amorphous In-Ga mixed oxide with a molar In-to-Ga ratio of 3:1, Ga atom (bonded to 5 O at 1.85 to 2.05 Å), defect-free quenched configuration #5 by r²SCAN with semicore states (remark: such values missed their lab check; a learned potential made the glass; the sign means little, as η is near 1) => quadrupole coupling C_Q of ⁷¹Ga 6.9 MHz
amorphous Ga-Zn mixed oxide with a molar Ga-to-Zn ratio of 5:1, Ga atom (bonded to 5 O; 3.38 Å from the defect) at an O vacancy with one H 2.9 Å away (charge -1; as H on metal; the missing O was bonded to 3 Ga; the metals nearest to the vacant site are Ga at 1.6 Å, Ga at 1.6 Å, Ga at 2.1 Å, Ga at 3.4 Å and Ga at 3.4 Å) by DFT (r2SCAN) (remark: such values missed their lab check; a learned potential made the glass; metals trap two of the electrons) => quadrupole coupling C_Q of ⁷¹Ga 3.4 MHz, field-gradient asymmetry η 0.55
amorphous In-Ga mixed oxide with a molar In-to-Ga ratio of 2:1, Ga atom (bonded to 4 O; 3.43 Å from the defect) at interstitial H (charge +1; as a hydroxyl; nearest metals Ga at 2.4 Å, Ga at 2.4 Å, Ga at 2.4 Å, In at 2.8 Å and In at 2.9 Å) by LAK on r²SCAN geometries (remark: such values missed their lab check; a learned potential made the glass) => quadrupole coupling C_Q of ⁷¹Ga 14.6 MHz
amorphous In-Ga mixed oxide with a molar In-to-Ga ratio of 1:5, Ga atom (with a share of the trapped electrons; neighbours O at 1.85, 1.86 and 1.90 Å; nearest metal In at 2.60 Å; 3.16 Å from the defect) at interstitial H (charge -1; as a hydroxyl; nearest metals Ga at 2.6 Å, In at 2.7 Å, Ga at 2.8 Å, Ga at 2.9 Å and Ga at 3.2 Å) by HSE06 on r²SCAN geometries (remark: such values missed their lab check; a learned potential made the glass; metals trap two of the electrons, and in HSE06 such forms are almost never as stable as charge +1; includes a lasting rearrangement of the glass) => quadrupole coupling C_Q of ⁷¹Ga -17.1 MHz, field-gradient asymmetry η 0.86